Calculated properties

crystal	symmetry	method	cell length a [Å]	cell parameter along the c axis [Å]
Cd4S3Se	R3m	HSE06	4.205	82.51